DFT-r2SCAN gives NaSrGaF6 (P212121) a net spin moment of 0.00 μ_B/atom.

DFT-r2SCAN predicts that ZrOSe (P213) has a net spin moment of 0.00 μ_B/atom.